[r2SCAN] trigonal ordered AgGa0.25Al1.75 in P-3m1, No. 164: orbital-resolved DOS at E_F for Ag 4d (eV⁻¹ per Ag atom) = 0.059, orbital-resolved DOS at E_F for Ga 4s (eV⁻¹ per Ga atom) = 0.097, orbital-resolved DOS at E_F for Ga 4p (eV⁻¹ per Ga atom) = 0.30, orbital-resolved DOS at E_F for Al 3p (eV⁻¹ per Al atom) = 0.21